NaNbO3 in R3c by r2SCAN with the gap of HSE06, with independent particles → max. principal RI (λ = 450 nm) 2.29
KLa2NbO6 in C2/m by r2SCAN with the gap of HSE06, with independent particles → max. principal RI (λ = 450 nm) 2.04